Calculated properties

formula, symmetry, case, lab value, theory, result
PtNiSe₂, -, ultrathin sheet, -, PBE+D3(BJ), unit-cell edge length a 3.635 Å; mean distance to the closest neighbouring atom 2.371 Å; vertical distance between the top and bottom atoms 3.692 Å
MoSTe, -, "ultrathin sheet, double layer, interlayer rotation 180°, S at the Te top site", -, PBE+D3(BJ), unit-cell edge length a 3.318 Å; mean distance to the closest neighbouring atom 2.515 Å; vertical distance between the top and bottom atoms 10.42 Å; distance between the centres of the two layers 7.032 Å
Bi₂Se₂Te, -, "ultrathin sheet, double layer, interlayer rotation 180°, Se at the Te top site", -, PBE+D3(BJ), unit-cell edge length a 4.204 Å; mean distance to the closest neighbouring atom 2.940 Å; vertical distance between the top and bottom atoms 17.18 Å; distance between the centres of the two layers 9.879 Å
wurtzite AlSb, P63mc, -, "AlSb (zincblende, F-43m): density = 4.29 g/cm³ (300 K)", PBE, unit-cell edge length a 4.385 Å; unit-cell parameter c 7.217 Å; crystallographic density Dx 4.111 g/cm^3; mean distance to the closest neighbouring atom 2.690 Å; avg. distance from Sb to its 4 NNs 2.692 Å
TaSnSe₄, "P2/m, #10", -, -, PBE+D3(BJ), unit-cell edge length a 5.906 Å; lattice parameter b 3.630 Å; unit-cell parameter c 6.776 Å; crystallographic density Dx 7.037 g/cm^3; mean distance to the closest neighbouring atom 2.621 Å; conventional unit-cell parameter β 91.29 °
CoNiSi4, R-3m, -, -, PBEsol, unit-cell edge length a 3.769 Å; unit-cell parameter c 18.51 Å; crystallographic density Dx 5.031 g/cm^3; mean distance to the closest neighbouring atom 2.291 Å; avg. distance from Si to its 4 NNs 2.310 Å
Zn3SSeTe, Cm, -, -, PBE, unit-cell edge length a 13.57 Å; lattice parameter b 4.099 Å; unit-cell parameter c 5.769 Å; crystallographic density Dx 4.970 g/cm^3; mean distance to the closest neighbouring atom 2.438 Å; conventional unit-cell parameter β 115.1 °
WSeTe, -, "ultrathin sheet, parallel-stacked bilayer with Se in the hollow position", -, PBE+D3(BJ), unit-cell edge length a 3.389 Å; mean distance to the closest neighbouring atom 2.603 Å; vertical distance between the top and bottom atoms 10.19 Å; distance between the centres of the two layers 6.680 Å
MoTe2, -, "sheet, two layers, turned 180°, Te over Te", -, rev-vdW-DF2, unit-cell edge length a 3.545 Å; mean distance to the closest neighbouring atom 2.736 Å; vertical distance between the top and bottom atoms 11.44 Å; distance between the centres of the two layers 7.806 Å
CrSe₂, -, "ultrathin sheet, double layer, interlayer rotation 180°, Se–Se eclipsed across the interface", -, rVV10, unit-cell edge length a 3.491 Å; mean distance to the closest neighbouring atom 2.510 Å; vertical distance between the top and bottom atoms 9.509 Å; distance between the centres of the two layers 6.508 Å
ZnIn₂S₄, -, ultrathin sheet, -, PBE+D3(BJ), unit-cell edge length a 3.882 Å; mean distance to the closest neighbouring atom 2.424 Å; vertical distance between the top and bottom atoms 9.467 Å
LiLaCdAs₂, "Pmmm, #47", -, -, r²SCAN, unit-cell edge length a 4.110 Å; lattice parameter b 4.168 Å; unit-cell parameter c 6.396 Å; crystallographic density Dx 6.184 g/cm^3; mean distance to the closest neighbouring atom 2.829 Å; avg. distance from As to its 5 NNs 2.761 Å
BiInSeTe₂, -, "ultrathin sheet, double layer, interlayer rotation 180°, Te at the Se top site", -, PBE+D3(BJ), unit-cell edge length a 4.221 Å; mean distance to the closest neighbouring atom 2.959 Å; vertical distance between the top and bottom atoms 16.84 Å; distance between the centres of the two layers 9.906 Å
Ta₂N, "R3̄m, #166", -, Ta2N (hexagonal): density = 15.8 g/cm³, LDA, unit-cell edge length a 2.972 Å; unit-cell parameter c 15.16 Å; crystallographic density Dx 16.15 g/cm^3; mean distance to the closest neighbouring atom 2.159 Å; avg. distance from Ta to its 3 NNs 2.159 Å
ScSbSe2Te, -, sheet, -, PBE+D3(BJ), unit-cell edge length a 3.990 Å; mean distance to the closest neighbouring atom 2.805 Å; vertical distance between the top and bottom atoms 6.773 Å
B2S2Te, -, "sheet, two layers, parallel, S over S", -, PBE+D3(BJ), unit-cell edge length a 3.097 Å; mean distance to the closest neighbouring atom 2.044 Å; vertical distance between the top and bottom atoms 16.50 Å; distance between the centres of the two layers 10.01 Å
InGaS₂, -, "ultrathin sheet, double layer, interlayer rotation 180°, S at the Ga top site", -, PBE+D3(BJ), unit-cell edge length a 3.722 Å; mean distance to the closest neighbouring atom 2.443 Å; vertical distance between the top and bottom atoms 12.89 Å; distance between the centres of the two layers 7.949 Å
zinc-blende AlP, "F4̄3m, #216", -, "a = 5.463 Å (298 K), density = 2.4 g/cm³ (cubic, 300 K)", PBEsol, unit-cell edge length a 5.471 Å; crystallographic density Dx 2.351 g/cm^3; mean distance to the closest neighbouring atom 2.369 Å; avg. distance from P to its 4 NNs 2.369 Å
V3Mn3Sn2, P-6m2, -, -, PBEsol, unit-cell edge length a 5.496 Å; unit-cell parameter c 4.307 Å; crystallographic density Dx 8.181 g/cm^3; mean distance to the closest neighbouring atom 2.532 Å; avg. distance from Sn to its 12 NNs 2.765 Å
AlInN2, Cm, -, -, PBE, unit-cell edge length a 12.23 Å; lattice parameter b 3.334 Å; unit-cell parameter c 5.827 Å; crystallographic density Dx 5.362 g/cm^3; mean distance to the closest neighbouring atom 1.974 Å; conventional unit-cell parameter β 117.7 °
LaLuGeI₂, -, ultrathin sheet, -, PBE+D3(BJ), unit-cell edge length a 4.275 Å; mean distance to the closest neighbouring atom 3.027 Å; vertical distance between the top and bottom atoms 7.233 Å
CdCl₂, -, "ultrathin sheet, double layer, interlayer rotation 180°, Cl over a subsurface Cl site", -, PBE+D3(BJ), unit-cell edge length a 3.838 Å; mean distance to the closest neighbouring atom 2.649 Å; vertical distance between the top and bottom atoms 8.806 Å; distance between the centres of the two layers 5.895 Å
HfSe₂, -, ultrathin sheet, -, PBE+D3(BJ), unit-cell edge length a 3.638 Å; mean distance to the closest neighbouring atom 2.693 Å; vertical distance between the top and bottom atoms 3.373 Å
BaZnNF, "P4/nmm, #129", -, -, PBE, unit-cell edge length a 3.833 Å; unit-cell parameter c 9.026 Å; crystallographic density Dx 5.902 g/cm^3; mean distance to the closest neighbouring atom 2.395 Å; avg. distance from Ba to its 4 NNs 2.595 Å